Calculated properties

formula	system	theory	remark	result
α-cristobalite SiO₂(101) slab terminated with F at an areal density of 4.9 nm⁻²	etch step (*O)3SiF + CHF3(g) → (*O)2SiF2 + *OCHF2 (CHF3 breaking the Si-O back bond), periodic slab with a lateral area of 1.63 nm²	r²SCAN+rVV10	this method missed its lab check on barriers	activation barrier (from the adsorbed state) 2.80 eV; transition-state energy (relative to the separated reactants) 2.53 eV; reverse barrier 2.18 eV; overall barrier (largest rise from any state to a later one) 2.80 eV
Cl-covered Si(001)-2×1	reaction PH3(g) + Cl* → PH2* + HCl(g) (exchange with a surface group; the two bonds swap partners) at a surface Ge atom next to Ge, 2.36 nm² cell	RPBE//r²SCAN+rVV10	not checked against measurements	activation barrier (from the adsorbed state) 1.42 eV; transition-state energy (relative to the separated reactants) 1.48 eV; reverse barrier (from an intermediate) 0.13 eV
(0001) surface of fluorinated α-Al₂O₃, 15.3 F atoms/nm²	ligand transfer F* + GeCl4 → Cl* + GeFCl3, which hands Cl to a top Al atom (originally bonded to 3 O and 3 F), lateral cell area of 1.37 nm²	rev-vdW-DF2//r²SCAN+rVV10	r2SCAN+rVV10 missed its lab check on barriers; a lower path may exist; a surface atom is also pulled from its site	activation barrier (from the adsorbed state) 3.27 eV; transition-state energy (relative to the separated reactants) 3.01 eV; reverse barrier (from the adsorbed products) 0.96 eV; overall barrier (largest rise from any state to a later one, desorption included) 3.27 eV
bare tungsten(110)	reaction Mo(C6H6)2 → C12H11Mo* + H* (by C-H scission) at a full inhibitor layer of butanethiol (bound by BuSH → C4H9* + S* + ½ H2; 2.7 per nm²), less one molecule per cell,, lateral cell area: 1.48 nm²	rev-vdW-DF2//r²SCAN+rVV10	not checked against measurements; a higher saddle may lie on the way; a spectator ligand has slipped on or left its metal; an unconfirmed saddle; the inhibitors move aside, over an unknown barrier	activation barrier (from the adsorbed state) 0.57 eV
otherwise clean Si₀.₇₅Ge₀.₂₅(001)-(2×1) strained to the Si lattice constant (−1.0%)	reaction H* + H* → H2(g) (recombinative desorption) at neighbouring atoms of two dimers in one row (Si-H and Ge-H), 2.36 nm² slab cell	rev-vdW-DF2//r²SCAN+rVV10	r2SCAN+rVV10 missed its lab check on barriers; one random arrangement of the alloy	activation barrier 1.43 eV; reverse barrier (from the adsorbed products) 0.51 eV
H-covered Si(001)-2×1, strained by +3.0% in its plane	reaction PH3(g) + H* → PH2* + H2(g) (exchange with a surface group; the two bonds swap partners) at a surface Si atom, 2.51 nm² slab cell	ωB97M-V//r²SCAN+rVV10	not checked against measurements	activation barrier (from the adsorbed state) 2.63 eV; transition-state energy (relative to the separated reactants) 2.30 eV; reverse barrier (from the adsorbed products) 2.54 eV; overall barrier (largest rise from any state to a later one, desorption included) 2.63 eV
amorphous Si₃N₄ surface with 4.3 NH₂ nm⁻² and 4.3 NH nm⁻²	reaction tBuCOOH → O2CtBu* + H* (by O-H scission, opening one of the surface's Si-N bonds; tBuCOOH = pivalic acid), lateral cell area: 1.16 nm²	rev-vdW-DF2//r²SCAN+rVV10	r2SCAN+rVV10 missed its lab check on barriers; its edge-sharing tetrahedra may be unusually reactive; one patch of a glass that a learned potential made; the slab has a lower form	activation barrier (from the adsorbed state) 0.45 eV; transition-state energy (relative to the separated reactants) -0.55 eV
β2 phase of the otherwise clean GaAs(001)-(2×4) surface	reaction H* + H* → H2(g) (recombinative desorption) at a threefold atom at the trench's edge and the dimer atom that it bears (Ga-H and As-H), 2.55 nm² slab cell	HSE06-D3(BJ)//r²SCAN+rVV10	r2SCAN+rVV10 missed its lab check on barriers; a higher saddle may lie on the way	activation barrier 1.66 eV; reverse barrier (from the adsorbed products) 1.39 eV
bare Ru(0001)	reaction thiophene → C4H4S* (with its ring open), 1.01 nm² cell	r²SCAN+rVV10	this method missed its lab check on barriers	activation barrier (from the adsorbed state) 0.24 eV; transition-state energy (relative to the separated reactants) -2.72 eV
amorphous HfO₂ with 6.7 OH/nm²	reaction Ru(cymene)(chd) → Ru(cymene)* + chd (Ru(cymene)(chd) = (1,3-cyclohexadiene)(p-cymene)ruthenium), lateral cell area: 1.19 nm²	rev-vdW-DF2//r²SCAN+rVV10	r2SCAN+rVV10 missed its lab check on barriers; a lower path may exist; crowded by its periodic images; one patch of a glass that a learned potential made	activation barrier (from the adsorbed state) 3.23 eV; transition-state energy (relative to the separated reactants) 2.08 eV
uncovered (110) surface of TiO₂ in the rutile structure	etch step Cl2(g) → Cl (on 1 O) + Cl (on 1 Ti) (Cl2 breaking its Cl-Cl bond), lateral cell area of 1.15 nm²	HSE06-D3(BJ)//r²SCAN+rVV10	not checked against measurements; sensitive to the slab's thickness	activation barrier (from the adsorbed state) 0.85 eV; transition-state energy (relative to the separated reactants) 0.25 eV; reverse barrier 1.02 eV; overall barrier (largest rise from any state to a later one) 0.85 eV
otherwise H-terminated 4H-SiC(0001) with bilayer steps	reaction B(CH3)3(g) → B(CH3)2* + CH3* (dissociative adsorption; B(CH3)2 goes to the C atom and CH3 to the Si atom) at an atom of a step's edge and a top atom bonded to it (bare C and bare Si), 2.62 nm² slab cell	ωB97M-V//r²SCAN+rVV10	r2SCAN+rVV10 missed its lab check on barriers	activation barrier (from the adsorbed state) 0.11 eV; transition-state energy (relative to the separated reactants) -0.50 eV; reverse barrier 2.19 eV; overall barrier (largest rise from any state to a later one) 0.11 eV
(111) surface of germanium with every outermost atom terminated by a single chlorine atom	etch step (*Ge)3GeCl + NH3(g) → (*Ge)3Ge(NH2) + HCl(g) (NH3 replacing Cl), periodic slab with a lateral area of 1.25 nm²	HSE06-D3(BJ)//r²SCAN+rVV10 with a ωB97M-V cluster correction	r2SCAN+rVV10 missed its lab check on barriers; other bonds change too	activation barrier (from the adsorbed state) 0.85 eV; transition-state energy (relative to the separated reactants) 0.73 eV; reverse barrier (from an intermediate) 0.47 eV; overall barrier (largest rise from any state to a later one, desorption included) 0.85 eV
amorphous Ta₂O₅ with 4.7 OH/nm²	reaction C3H9OSi* + H2 → C3H10OSi + H* at a full inhibitor layer of (dimethylamino)trimethylsilane (bound by SiMe3(NMe2) + H* → SiC3H9* + C2H7N; 3.9 per nm²), lateral cell area: 1.27 nm²	optB88-vdW//r²SCAN+rVV10	r2SCAN+rVV10 missed its lab check on layers' densities and losses; one patch of a glass that a learned potential made; the slab has a lower form	activation barrier (from the adsorbed state) 1.72 eV; transition-state energy (relative to the separated reactants) 1.62 eV; reaction energy (from the separated reactants to the adsorbed products) 1.59 eV; reaction energy (from the separated reactants to the separated products) 2.25 eV; reaction energy (from the separated reactants to the separated products, with the surface annealed) 1.73 eV; desorption energy of the gaseous product 0.66 eV
bare C54-TiSi2(001)	reaction Ru(cymene)(chd) → Ru(chd)* + cymene* (Ru(cymene)(chd) = (1,3-cyclohexadiene)(p-cymene)ruthenium), 1.57 nm² cell	optB88-vdW//r²SCAN+rVV10	r2SCAN+rVV10 missed its lab check on barriers; a higher saddle may lie on the way; a lower path may exist; its electronic state is in doubt; other bonds change too; the adsorbed molecule has a nearly broken bond; the saddle covers only part of the step; the saddle may be that of another motion; the slab has a lower form	activation barrier (from the adsorbed state) 0.74 eV
organosilicate glass (SiCOH) with CH2 as a quarter of its bridges (modelled as Si32C16O48H32)	reaction Si-C + HCl → Si-Cl + H-C of one molecule with one Si-C bond, at the bond with the lowest transition state found	r²SCAN on r²SCAN+rVV10 geometries	barely checked against measurements; the glass is a bond-switching model; probably about 0.2 eV too low, to judge by coupled cluster on molecules	activation barrier (from the molecule's lowest state beside the bond) 1.41 eV